DFT results

We ran vdW-DF2 on Zr(NMe2)4 adsorbed on Ir(111), with a quarter layer of O in fcc hollows (2×2) (molecularly adsorbed at 0.98 per nm²) and found that its shortest Zr-Ir bond length between adsorbate and surface is 2.92 Å.